Simulation summary

monoclinic ZrO$_2$, zirconium-site iridium (Ir$_{\mathrm{Zr}}$), charge -3, atom: Ir with 4 O at 2.00 to 2.08 Å and 2 Zr at 2.68 to 2.78 Å, part of the defect | r2SCAN ΔSCF (remark: such values missed their lab check, which had only other elements; the frozen core may make Ir's shifts too large) | Ir 4f binding energy minus that of iridium substituting for zirconium in charge state -1 -2.01 eV | Ir 4f BE shift due to initial-state effects, relative to the Ir-on-Zr defect at q = -1 -1.56 eV | final-state component of the Ir 4f CLS (vs. Ir_Zr with q = -1) -0.45 eV